Calculations on silver at the scandium position (Ag_Sc) in ordered Sc0.125Al0.875N (Cm, No. 8) (alloy with ordered site occupancies) with DD-RSH-CAM yield a FWHM at 300 K of the luminescence from electron capture by a centre of charge -1 of 0.54 eV.
With harmonic transition-state theory on optB88-vdW//rev-vdW-DF2, we obtain for the reaction AlH(CH3)2* → AlH(CH3)* + CH3* on Al/Ni-terminated NiAl(110) precovered with 12.8 Al per nm² (0.94 nm² cell) (remark: the same calculation in rev-vdW-DF2 missed its lab check on clean surfaces' barriers; the surface itself rearranges) a log10 kf(200 °C) in s⁻¹ of 9.7, a log10 kf(300 °C) in s⁻¹ of 10.2, a log10 kf(400 °C) in s⁻¹ of 10.5 and a log10 of the fraction of gas-phase collisions with the surface that lead to reaction at 300 °C of 0.0.
Calculations on the reaction O-[C3H9Si]* + MoO2Br2 → O-MoO2Br* + [C3H9Si]Br at a full inhibitor layer of (dimethylamino)trimethylsilane (bound by SiMe3(NMe2) + H* → SiC3H9* + C2H7N; 2.8 per nm²), less one molecule per cell, on amorphous SiO2 with 4.1 OH per nm² (1.45 nm² cell) with r2SCAN+rVV10 (remark: one patch of a glass that a learned potential made; the slab has a lower form) yield a q_Bader of the reacting O atom at the transition state of -1.51 e, a q_Bader of the reacting Si atom at the transition state of 2.83 e, a q_Bader of the reacting Mo atom at the transition state of 2.51 e and a q_Bader of the reacting Br atom at the transition state of -0.56 e.
With unimolecular rate theory on PBE0-D3(BJ), we obtain for gaseous Ru(tmm)(CO)3 (10 Pa in 100 Pa of N2, tmm: trimethylenemethane) (remark: the same calculation in ωB97M-V missed its lab check on main-group rates) an upper-limit log10 k_tot (k_tot in s⁻¹), single-step unimolecular dissociation, all channels, 100 °C of -9.0, an upper-limit log10 k_tot (k_tot in s⁻¹), single-step unimolecular dissociation, all channels, 200 °C of -3.2, an upper-limit log10 k_tot (k_tot in s⁻¹), single-step unimolecular dissociation, all channels, 300 °C of 0.6, an upper-limit log10 k_tot (k_tot in s⁻¹), single-step unimolecular dissociation, all channels, 400 °C of 3.3 and a conservative (lower-bound) decomposition temperature, total one-step unimolecular rate of 0.01 s⁻¹ of 225 °C.
Calculations on a bilayer of α-In2Se3 (fourfold side down) on α-In2Se3 (fourfold side up) sliding from AcBbA BaAcB to AcBbA CbBaC stacking (stacking listed bottom to top, anions in uppercase) with optB86b-vdW (remark: not checked against measurements; sensitive to the choice of valence shells; a change to the β form may be easier than sliding) yield a sliding barrier (out of AcBbA CbBaC stacking) of 26.43 meV per unit cell, a sliding barrier per area (out of AcBbA CbBaC stacking) of 1.863 meV/Å² and a sliding barrier (out of AcBbA BaAcB stacking) of 16.56 meV per unit cell.
With ωB97M-V//ωB97X-D3(BJ), we obtain for the gas-phase ion-pair dissociation e⁻ + SbHF → SbH⁺ + F⁻ + e⁻ (remark: not checked against measurements) a 0 K thermochemical limit for the reaction of 9.45 eV.
With ωB97X-D3(BJ), we obtain for the gas-phase silylation MoO2I2 + Si2H6 → MoO2(SiH3)I + SiH3I a d(Si–I) of the new bond in the second product of 2.42 angstrom, a MBO of the newly formed Si–I bond in product 2 of 1.14 and a Hirshfeld charge on Si in the second product of 0.28 e.
Calculations on chromium at the gallium position (Cr_Ga) in gallium nitride (charge 0, spin 3/2, about C1 symmetry, nucleus: Ga with 4 N at 1.95 Å, 3.2 Å from the atom with the most spin) with DD-PBE0 on HSE06 geometries yield a nuclear quadrupole coupling constant (NQCC) of gallium-69 of -1.75 MHz and a ∫(ρ↑ − ρ↓) dV over the atom's Voronoi cell of 0.010 electrons.
Calculations on the gas-phase dissociation GeH2(SMe2) → GeH(SMe2) + H with ωB97M-V//ωB97X-D3(BJ) (remark: not checked against measurements) yield an energy required to break the bond at T = 0 K of 2.98 eV.
With r2SCAN+rVV10, we obtain for a free-standing (001) slab of polar orthorhombic (Pca21) HfO2 with 4 cation layers (P along c, adsorption of 1 OH⁻ on the P+ surface and 1 H⁺ on the P− surface per 26 Å²) (remark: not checked against measurements) a specific surface energy (mean of both faces, relative to the crystal and free H2O at 0 K) of 1.55 J/m², an energy with respect to the bulk monoclinic (P21/c) phase and isolated H2O at 0 K of 678.2 meV per cation and an E_rel of the parent crystal (reference: bulk monoclinic P21/c) of 44.8 meV per cation.
With optB88-vdW//rev-vdW-DF2, we obtain for the Si3H8* + Cl* -> SiH3SiH2SiH2* + HCl* step on the Si-terminated NiSi2(111) slab (remark: the same calculation in rev-vdW-DF2 missed its lab check) a reaction barrier referenced to the separately adsorbed reactants of 1.56 eV.
With DFT-r2SCAN, we obtain for copper-on-aluminum-site plus aluminum monovacancy pair in Cu2Al3 (P-3m1, No. 164) (remark: this method missed its lab check on diffusion in compounds; its lowest form is Cu vacancy plus 2 × Cu on Al's site) an effective defect formation energy in the stoichiometric compound at 300 °C of 0.50 eV.
With DFT-r2SCAN, we obtain for an O atom (neighbours In at 2.04 Å (which has 5 O), In at 2.12 Å (6 O), In at 2.13 Å (5 O); 2.6 Å from the defect) at an O vacancy (charge +2; the missing O was bonded to 4 In; nearest metals In at 2.3 Å, In at 2.5 Å, In at 2.5 Å, In at 2.6 Å and In at 3.1 Å) in amorphous In2O3 (a-In2O3) (remark: such values missed their lab check; a learned potential made the glass) a ¹⁷O quadrupole coupling constant (C_Q) of 3.63 MHz and a quadrupolar asymmetry parameter ηQ of 0.38.
With DFT-HSE06, we obtain for zinc on the aluminum site near the interface of a-Al2O3 on a-InGaZn4O7 (0.4 Å deep in the a-InGaZn4O7 layer measured from interface 1, bonded to 5 O) (remark: one site in one model; the glass itself may hold the carrier; this method missed its lab check) an E(0/-1) − EV, with EV of amorphous InGaZn4O7 of 0.70 eV, an Ec − E(0/-1), amorphous InGaZn4O7 of 1.78 eV, an E(0/-1) − EV, with EV of amorphous Al2O3 of 0.54 eV and an Ec − E(0/-1), amorphous Al2O3 of 4.90 eV.
Calculations on an unsupported 6-cation-layer ZrO2 (-111) slab cleaved from the monoclinic P21/c phase (no adsorbates) with one-shot HSE06 on r2SCAN+rVV10 orbitals and geometries (remark: not checked against measurements) yield a specific surface energy (mean of both faces) of 1.04 J/m² and an excess energy over the monoclinic bulk crystal (space group P21/c) of 240.3 meV per cation.
With RPBE, we obtain for HI on clean NiSi(010) (Pnma setting, b the shortest axis) (coverage 0.89 per nm², reacted: split into I (on Si) and H (on Si), 1 I-H bond opened) (remark: not checked against measurements; the thin slab distorts; other products may be lower) a reactive adsorption energy from the gas (negative if exothermic) of -1.73 eV.
Calculations on perovskite BaTiO3 with 1 Ga and 1 Nb both substituting for Ti per 8 formula units (most stable arrangement identified, unstressed, Cm (No. 8), pseudo-cubic frame a ≤ b ≤ c, mechanically clamped monodomain at 0 K) with r2SCAN+rVV10 with PBEsol's Born charges and ε∞ (remark: this method missed its lab check; the cell is polar, so this may be a frozen ferroelectric's response) yield a static relative permittivity εr (lowest principal value) of 34.7, an intermediate principal static dielectric constant of 74.0 and a largest principal static dielectric constant of 85.7.
Calculations on a single gas-phase pair of neutral Nb and Ru atoms (lowest-energy state found, classical scattering from the repulsive branch, as a function of c.m. collision energy) with scalar-relativistic MP2 (remark: not checked against measurements; less sure, as one determinant describes the pair poorly; far from CCSD(T), as second order isn't enough) yield a σMT(E = 100 eV) of 4.31 Å², a σMT(E = 300 eV) of 2.96 Å², a σMT(E = 1000 eV) of 1.75 Å² and a σMT(E = 3000 eV) of 0.930 Å².
With DFT-r2SCAN, we obtain for a Si dangling bond (backed by two O and one Si) with added F near the interface of SiO2 on Si(111) (within non-crystalline SiO2, 1.4 Å from interface no. 1) (remark: one site in one model; the site was built around H, so may be tight; a lower structure may be missing; not checked against measurements) an energy released on binding a free F atom, with the defect in charge state 0 both before and after of 6.76 eV, a F binding energy with respect to the isolated atom, Fermi energy at the valence-band edge of Si (positive if binding is favourable) of 6.43 eV, a binding energy relative to an isolated F atom with the Fermi level at Si midgap (positive = bound) of 6.76 eV and a BE relative to gas-phase atomic F (EC − EF = 0 in Si, positive = favorable binding) of 6.76 eV.
Calculations on the Σ89 (850)[001] symmetric tilt grain boundary in fcc Cu with RPBE (remark: the same calculation in r2SCAN missed its lab check) yield a grain boundary energy of 0.743 J/m².
Calculations on I_i diffusion in tungsten (Im-3m, No. 229) (HI/H2 atmosphere at 1 bar per gas, treated as a dilute solid solution with no compound precipitation) with r2SCAN+rVV10 + harmonic transition-state theory on rescaled r2SCAN geometries and vibrations (remark: not checked against measurements; the small cell strains the interstitial, raising its energy; the small cell strains the saddle, raising its energy) yield a log10 permeability in atoms/(m·s) at 100 °C of -188.9, a log10 permeability in atoms/(m·s) at 400 °C of -97.4 and a log10 permeability in atoms/(m·s) at 800 °C of -54.8.
Calculations on a Si dangling bond bonded to two Si atoms and one O atom near the SiO2/strained Si0.75Ge0.25(001) interface, Si0.75Ge0.25 at the in-plane lattice constant of Si (0.7 Å into the Si0.75Ge0.25 from interface 2, total charge 0, reaction: Si• + H2O → Si-OH + H) with HISS (remark: one path at one site in one model; the released atom ends up bonded, not free; an end point may not be fully relaxed; more than one step, with one saddle converged; not checked against measurements) yield an apparent reaction barrier measured from the isolated neutral dangling bond and gaseous H2O of 1.22 eV.
Calculations on Si-Si scission by OH⁻(aq) (Si model cluster: Si(OH)2F-SiH3) (associative pathway, 3 additional explicit waters, etchant concentration 1 mol/L) with PBE0-D3(BJ)/SMD//B3LYP-D4 (remark: this method missed its lab check) yield a relative Gibbs energy of the post-reaction complex (25 °C, separated reactants as zero) of -116.7 kJ mol⁻¹.
With optB88-vdW//rev-vdW-DF2, we obtain for SiH4* + Br* → SiH3* + HBr* over Mo(110) at an Br precoverage of 3.6 per nm² (surface cell area 1.12 nm²) (remark: not checked against measurements; an adsorbed state may be short-lived; it may split as it lands) an energy change of the surface reaction, each species adsorbed on its own of 1.83 eV.
Calculations on layered hexagonal (held flat) AlN with Zn on 12.5% of the cation sites and Ti on 12.5% of the cation sites (stress-free, one quasi-random Al36Zn6Ti6N48 cell) with r2SCAN+rVV10 (remark: not checked against measurements) yield an energy relative to the wurtzite phase of 154.9 meV per formula unit.
With r2SCAN+rVV10, we obtain for monoclinic (P21/c) ZrO2 with S on 6.25% of the anion sites (stress-free, Zr32O60S4 cell) a β of 98.5 degrees and a crystal volume per cation-sublattice site of 35.65 Å3.
With CCSD(T)//ωB97X-D3(BJ), we obtain for the gas-phase dissociative ionization e⁻ + RhS2 → RhS⁺ + S + 2 e⁻ (remark: not checked against measurements; a large triples correction; a ground state's spin is unsure; a species has a lower, rearranged form) a 0 K thermochemical limit for the reaction of 11.57 eV.
With HSE06 (partly with r2SCAN force constants) + T-matrix and Boltzmann transport, we obtain for cerium at a substitutional site (Ce_C) in cubic diamond (carbon) (defects of charge +2 at 1 × 10²⁰ cm⁻³, no scattering by free electrons or holes) (remark: the same calculation in r2SCAN missed its lab check on dopants that give free carriers; from a small supercell, whose images affect the defect strongly) an average phonon-defect scattering rate at 4 THz of 22 ns⁻¹, an average phonon-defect scattering rate at 6 THz of 310 ns⁻¹, an average phonon-defect scattering rate at 8 THz of 360 ns⁻¹, an average phonon-defect scattering rate at 12 THz of 79 ns⁻¹, an average phonon-defect scattering rate at 16 THz of 140 ns⁻¹ and an average phonon-defect scattering rate at 24 THz of 160 ns⁻¹.
With binary-encounter-Bethe (BEB) theory on Hartree-Fock orbitals with an ωB97M-V threshold, we obtain for gaseous GeH3Me (name: methylgermane) (remark: not checked against measurements) a total electron-impact ionization cross section Q_ion(12 eV) of 0.0873 Å², a total electron-impact ionization cross section Q_ion(15 eV) of 1.02 Å², a total electron-impact ionization cross section Q_ion(20 eV) of 2.93 Å², a total electron-impact ionization cross section Q_ion(30 eV) of 5.56 Å², a total electron-impact ionization cross section Q_ion(50 eV) of 7.36 Å² and a total electron-impact ionization cross section Q_ion(70 eV) of 7.55 Å².
With LAK on r2SCAN geometries, we obtain for an O atom (bonded to 2 In and 2 Zn; 3.08 Å from the defect) at interstitial H (charge -1; as H on metal; nearest metals In at 1.8 Å, In at 2.9 Å, Zn at 3.3 Å, In at 3.4 Å and Zn at 3.5 Å) in amorphous InGaZnO4 of low density (5.24 g/cm³) (remark: such values missed their lab check; a learned potential made the glass; usually not the lowest form at this charge) a ¹⁷O quadrupole coupling constant (C_Q) of 1.77 MHz.
With ωB97X-D3(BJ), we obtain for gaseous C2F5CH=CH2⁻ (doublet, much stretched, anion of: 3,3,4,4,4-pentafluoro-1-butene) (remark: the ion is at best metastable) a lowest Hirshfeld partial charge on any F atom of -0.49 e, a highest Hirshfeld charge on any F atom of -0.08 e, a lowest integrated spin density on a single F atom (Hirshfeld partitioning) of 0.00 and a highest Hirshfeld-partitioned spin population at a single F center of 0.19.
With B3LYP-D4/C-PCM, we obtain for the intermediate in the aqueous cleavage of the Mo-O bond of MoO2(OH)-OMoO2OH (a cluster model of MoO3) by HBr (3 further explicit waters, etchant at 1 mol/L, its parts already together, a path on which the metal first binds the new group; at this point: with the bond whole and a new group other than water on the metal) a d(Mo–O) for the bond to the leaving group of 1.870 angstrom, a d(Mo–Br) of the new bond of 2.578 angstrom and an angle between the newly bound group and the leaving group at the reaction center of 146 degrees.